Computed values

A S-on-In antisite defect (S_In) in trigonal Bi4In2S9 (space group P-3c1, no. 165) was studied in hybrid DFT (HSE06), where its charge-state transition level (+/-) referenced to the VBM equals 0.58 eV and its charge-state transition level (+/-) under the CBM equals 0.68 eV.

Within DFT (r2SCAN), the (001) surface plane of orthorhombic BiMnS2Cl (space group Pnma, no. 62) (terminated by Mn over S) is found to have a Δz of surface Mn (positive away from the slab center) of -1.68 Å.

Within DFT (r2SCAN), the (101) surface plane of orthorhombic RbF·H2O (space group Pnma, no. 62) (terminated by F over RbH2) is found to have an occupied surface-state level above the bulk VBM of 0.41 eV and a directionally averaged tensile surface stress of 0.2 N/m.

A self-trapped electron polaron in triclinic YPSe3S (space group P-1, no. 2) was studied in r2SCAN+rVV10 (remark: no self-trapped carrier was found), where its self-trapping energy equals 0.00 eV.

Within r2SCAN+rVV10, the (010) surface plane of monoclinic Zn(BF4)2 (space group C2/c, no. 15) (terminated by 2 F over 2 B (out of B2F4), 4 F (out of B2F4), 2 F and Zn, from the bulk band edges) is found to have a conduction band minimum below the vacuum level of 3.78 eV.

Within hybrid DFT (HSE06), the (010) surface plane of orthorhombic HgZn2S3 (space group Fdd2, no. 43) (terminated by HgZnS2 over S, from the bulk band edges) is found to have a conduction band minimum below the vacuum level of 4.46 eV.

A P substitutional on Si paired with a H interstitial (P_Si–H_i) in beta-Si3N4 was studied in PBE0, where its charge-state transition level (2+/0) referenced to the VBM equals 2.68 eV and its charge-state transition level (0/2-) referenced to the VBM equals 4.70 eV.

The (001) surface plane of monoclinic Mg2Ni3O8 (space group C2/m, no. 12) (terminated by Mg over 2 O, from the bulk band edges) was studied in hybrid DFT (HSE06), where its conduction band minimum below the vacuum level equals 4.80 eV.

The (11-20) surface plane of hexagonal Y3Ni2In3 (space group P-62m, no. 189) (terminated by 2 Y over In) was studied in DFT (r2SCAN), where its work function equals 3.38 eV.

A N substitutional on S (N_S) in argyrodite Ag7PS6 (12b site (0.11, 0.62, 0.12), under growth conditions most favorable to the defect) was studied in r2SCAN with HSE06 band edges, where its defect formation enthalpy with the Fermi energy at midgap equals 2.30 eV.

The (100) surface plane of monoclinic MnW2Se2S4 (space group Pc, no. 7) (terminated by S over W, S and Se, from the bulk band edges) was studied in r2SCAN+rVV10, where its VBM depth below vacuum equals 4.82 eV.

Mg on Ga's site in luzonite-type In3GaAs4 (space group P-43m) (in the growth that favours it most) was studied in r2SCAN+rVV10 with HSE06 band edges, where its defect formation enthalpy with the Fermi energy at midgap equals 0.40 eV.

An O substitutional on P paired with a S substitutional on P (O_P–S_P) in GaP was studied in hybrid DFT (HSE06) (remark: shallow levels aren't counted), where its q_max (most positive stable charge) equals 2 e.

A B substitutional on C paired with an O substitutional on C (B_C–O_C) in zinc-blende SiC was studied in hybrid DFT (HSE06), where its net spin magnetic moment ms at defect charge +1 equals 0 Bohr magnetons.

A Se monovacancy (V_Se) in monoclinic Sr6SeS5 (space group C2/m, no. 12) was studied in r2SCAN+rVV10 with HSE06 band edges (remark: further charges may be stable), where its charge-state transition level (2+/+) referenced to the VBM equals 1.52 eV, its charge-state transition level (2+/+) under the CBM equals 1.83 eV, its charge-state transition level (+/0) referenced to the VBM equals 2.83 eV and its donor ionization energy (+/0) equals 0.52 eV.

Na_i migration in zinc-blende BN (q = +1) was studied in RPA+ on HSE06's orbitals (remark: this method missed its lab check), where its E_mig for diffusion in three dimensions equals 2.05 eV.